Computed values

compound  space group  system  functional  result  measured
Ni13Fe3  #123  double counting: fixed, bands: r2scan, kelvin: 600, wavelength: 5000  r²SCAN+DMFT at 600 K with a fixed double counting  paramagnetic gap from the DMFT optics calculation 0.0 eV; DMFT reflectance at 5000 nm 88 %; α_DMFT(λ = 5000 nm) 37.7 per μm; ratio of DMFT to DFT optical spectral weight up to 0.5 eV 62 %; flat-surface solar absorptivity calculated by DMFT 29.8 %; light transmittance τv (metal film, thickness 10 nm, DMFT) 26 %  -
Al4Ga4Mn4Y  #139  double counting: fixed, kelvin: 600, wavelength: 633  r²SCAN+DMFT at 600 K with a fixed double counting  paramagnetic gap from the DMFT optics calculation 0.0 eV; DMFT reflectance at 633 nm 51 %; α_DMFT(λ = 633 nm) 56.4 per μm; ratio of DMFT to DFT optical spectral weight up to 0.5 eV 84 %; solar absorptance αs of the smooth metallic surface (DMFT) 45 %; light transmittance τv (metal film, thickness 10 nm, DMFT) 22 %  -
Ga3Fe2Mn  #65  double counting: fixed, bands: pbesol, kelvin: 600, wavelength: 5000  PBEsol+DMFT at 600 K with a fixed double counting  paramagnetic gap from the DMFT optics calculation 0.0 eV; DMFT reflectance at 5000 nm 82 %; α_DMFT(λ = 5000 nm) 24.7 per μm; ratio of DMFT to DFT optical spectral weight up to 0.5 eV 43 %; solar absorptance αs of the smooth metallic surface (DMFT) 44.2 %; light transmittance τv (metal film, thickness 10 nm, DMFT) 24 %  -
FeTaB3  #63  double counting: fixed, kelvin: 600, wavelength: 555  r²SCAN+DMFT at 600 K with a fixed double counting  paramagnetic gap from the DMFT optics calculation 0.0 eV; DMFT reflectance at 555 nm 54 %; α_DMFT(λ = 555 nm) 72.8 per μm; ratio of DMFT to DFT optical spectral weight up to 0.5 eV 95 %; solar absorptance αs of the smooth metallic surface (DMFT) 42 %; light transmittance τv (metal film, thickness 10 nm, DMFT) 20 %  -
Sc2Fe3Si  P63/mmc  double counting: fixed, bands: r2scan, kelvin: 600, wavelength: 5000  r²SCAN+DMFT at 600 K with a fixed double counting  paramagnetic gap from the DMFT optics calculation 0.0 eV; DMFT reflectance at 5000 nm 82 %; α_DMFT(λ = 5000 nm) 25.8 per μm; ratio of DMFT to DFT optical spectral weight up to 0.5 eV 86 %; flat-surface solar absorptivity calculated by DMFT 38.8 %; light transmittance τv (metal film, thickness 10 nm, DMFT) 22 %  -
CoY  #221  double counting: fixed, bands: r2scan, kelvin: 600, wavelength: 5000  r²SCAN+DMFT at 600 K with a fixed double counting  paramagnetic gap from the DMFT optics calculation 0.0 eV; DMFT reflectance at 5000 nm 88 %; flat-surface solar absorptivity calculated by DMFT 42.4 %  -
CrGdB4  #55  double counting: fixed, kelvin: 600, wavelength: 633  r²SCAN+DMFT at 600 K with a fixed double counting  paramagnetic gap from the DMFT optics calculation 0.0 eV; DMFT reflectance at 633 nm 48 %; α_DMFT(λ = 633 nm) 50.4 per μm; ratio of DMFT to DFT optical spectral weight up to 0.5 eV 158 %; solar absorptance αs of the smooth metallic surface (DMFT) 50 %; light transmittance τv (metal film, thickness 10 nm, DMFT) 28 %  -
VIrO5  #62  double counting: following, kelvin: 600, wavelength: 365  r²SCAN+DMFT at 600 K with no U on the anions  paramagnetic gap from the DMFT optics calculation 0.0 eV; DMFT reflectance at 365 nm 18 %; α_DMFT(λ = 365 nm) 30.3 per μm; ratio of DMFT to DFT optical spectral weight up to 0.5 eV 96 %; solar absorptance αs of the smooth metallic surface (DMFT) 70 %; light transmittance τv (metal film, thickness 10 nm, DMFT) 64 %  -
Ni5Fe4  #139  j: 0.1, double counting: fixed, bands: r2scan, kelvin: 600, wavelength: 5000  r²SCAN+DMFT at 600 K with J = 0.1 eV and a fixed double counting  paramagnetic gap from the DMFT optics calculation 0.0 eV; DMFT reflectance at 5000 nm 90 %; α_DMFT(λ = 5000 nm) 45.8 per μm; ratio of DMFT to DFT optical spectral weight up to 0.5 eV 85 %; solar absorptance αs of the smooth metallic surface (DMFT) 25.7 %; light transmittance τv (metal film, thickness 10 nm, DMFT) 24 %  -
Ti3AlN2 MAX phase  -  double counting: following, bands: r2scan, kelvin: 600, wavelength: 5000  r²SCAN+DMFT at 600 K with no U on the anions  paramagnetic gap from the DMFT optics calculation 0.0 eV; DMFT reflectance at 5000 nm 80 %; α_DMFT(λ = 5000 nm) 21.9 per μm; ratio of DMFT to DFT optical spectral weight up to 0.5 eV 97 %; flat-surface solar absorptivity calculated by DMFT 41.2 %; light transmittance τv (metal film, thickness 10 nm, DMFT) 24 %  -
AgFe  #123  double counting: fixed, bands: r2scan, kelvin: 600, wavelength: 5000  r²SCAN+DMFT at 600 K with a fixed double counting  paramagnetic gap from the DMFT optics calculation 0.0 eV; DMFT reflectance at 5000 nm 84 %; α_DMFT(λ = 5000 nm) 28.1 per μm; ratio of DMFT to DFT optical spectral weight up to 0.5 eV 59 %; flat-surface solar absorptivity calculated by DMFT 31 %; light transmittance τv (metal film, thickness 10 nm, DMFT) 24 %  -
TiN (titanium(III) nitride)  -  double counting: following, bands: r2scan, kelvin: 600, wavelength: 633  r²SCAN+DMFT at 600 K with no U on the anions  paramagnetic gap from the DMFT optics calculation 0.0 eV; DMFT reflectance at 633 nm 82 %; α_DMFT(λ = 633 nm) 57.3 per μm; ratio of DMFT to DFT optical spectral weight up to 0.5 eV 89 %; solar absorptance αs of the smooth metallic surface (DMFT) 25 %; visible light transmittance of a 10 nm film (DMFT) 70.9 %  TiN (rock-salt (B1), Fm-3m): band gap 0 eV (a metal, no gap)
Ca2CoReO6  P21/c  double counting: fixed, bands: pbesol, kelvin: 600, wavelength: 633  PBEsol+DMFT at 600 K with no U on the anions and a fixed double counting  paramagnetic gap from the DMFT optics calculation 0.0 eV; DMFT reflectance at 633 nm 14 %; α_DMFT(λ = 633 nm) 16.0 per μm; ratio of DMFT to DFT optical spectral weight up to 0.5 eV 11 %; solar absorptance αs of the smooth metallic surface (DMFT) 72 %; light transmittance τv (metal film, thickness 10 nm, DMFT) 83 %  -
CoTi2Se4  C2/m  j: 0.57, double counting: fixed, bands: r2scan, kelvin: 600, wavelength: 5000  r²SCAN+DMFT at 600 K with J = 0.57 eV, no U on the anions and a fixed double counting  paramagnetic gap from the DMFT optics calculation 0.0 eV; DMFT reflectance at 5000 nm 78 %; α_DMFT(λ = 5000 nm) 19.4 per μm; ratio of DMFT to DFT optical spectral weight up to 0.5 eV 71 %; solar absorptance αs of the smooth metallic surface (DMFT) 60.1 %; light transmittance τv (metal film, thickness 10 nm, DMFT) 43 %  -
NaRuO4  I41/a  double counting: following, bands: r2scan, kelvin: 600, wavelength: 633  r²SCAN+DMFT at 600 K with no U on the anions  paramagnetic gap from the DMFT optics calculation 0.0 eV; DMFT reflectance at 633 nm 18 %; α_DMFT(λ = 633 nm) 2.2 per μm; ratio of DMFT to DFT optical spectral weight up to 0.5 eV 96 %; solar absorptance αs of the smooth metallic surface (DMFT) 79 %; visible light transmittance of a 10 nm film (DMFT) 79.5 %  -
Ni3CuO6  #2  double counting: following, bands: r2scan, kelvin: 600, wavelength: 5000  r²SCAN+DMFT at 600 K with no U on the anions  paramagnetic gap from the DMFT optics calculation 0.0 eV; DMFT reflectance at 5000 nm 58 %; α_DMFT(λ = 5000 nm) 8.5 per μm; ratio of DMFT to DFT optical spectral weight up to 0.5 eV 39 %; flat-surface solar absorptivity calculated by DMFT 61.7 %; light transmittance τv (metal film, thickness 10 nm, DMFT) 37 %  -